Within G0W0@r2SCAN, tetragonal MgCdSiS<sub>4</sub> (I-4) is found to have a minimum over k of E<sub>c</sub>(k) − E<sub>v</sub>(k) in r2SCAN-based G0W0 of 4.52 eV and an E<sub>g</sub>,dir − E<sub>g</sub> (G0W0 on r2SCAN) of 0.25 eV.
Within r2SCAN, from the Fermi surface, orthorhombic VRu<sub>3</sub>Ir<sub>2</sub> (Cmcm) is found to have a mean plasma frequency of 4.45 eV.
Within r2SCAN+rVV10, orthorhombic BaGa<sub>2</sub>Te<sub>4</sub> (Fddd) is found to have a formation energy of -0.92 eV per atom.
a (100)-oriented orthorhombic Ti<sub>2</sub>Ir<sub>3</sub>O<sub>10</sub> surface (Cmmm) (slab: large) was studied in BEEF-vdW, on RPBE's structures, where its energy of adsorption E<sub>ad</sub> of oxygen at the BEEF-vdW level equals 3.14 eV, its ΔE_OOH* (BEEF-vdW) equals 3.72 eV and its difference in adsorption energies (O minus OOH) at the BEEF-vdW level equals -0.58 eV.
Within r2SCAN+rVV10, orthorhombic CsMgAlS<sub>3</sub> (C222<sub>1</sub>) (NM calculation) is found to have a formation energy of -1.46 eV per atom.
Within r2SCAN meta-GGA, a H interstitial defect (H<sub>i</sub>) in orthorhombic VCrB<sub>8</sub> (Pmmm) is found to have a net cell magnetic moment change ΔM for one added H atom of 0.00 μ_B.
Within r2SCAN meta-GGA, orthorhombic Na<sub>4</sub>CaMgPd<sub>4</sub> (Cmmm) is found to have a shear elastic modulus of 11 GPa and a Young modulus of 29 GPa.
a (22-1)-oriented monoclinic Ni<sub>2</sub>PtSi<sub>6</sub> surface (C2/c) (NM calculation) was studied in r2SCAN meta-GGA, where its surface energy σ equals 1.06 J/m2.